According to PET-MAD-S 1.6 (machine-learned potential), MgNi2P (space group Pnma) (+1% uniaxial strain along [001], other dimensions held) has an E_strain of 0.620 meV atom⁻¹ and a stress along the uniaxial loading direction (positive for tension) of 1.602 GPa.
At the DFT (PBE) level, L10 CoPt shows a lowest optical-branch frequency at the BZ center (negative for an imaginary mode) of 151.9 cm-1.